Q: What does HSE06 give for monoclinic BiMgS₂Br [C2/m, #12]?
A: The calculated E_gap is 3.0 eV.

Q: What does WC give for monoclinic Pd₅Pt₂(001) surface [C2/m, #12] (6.1 Å thick film)?
A: The calculated E_gap is 0.0 eV.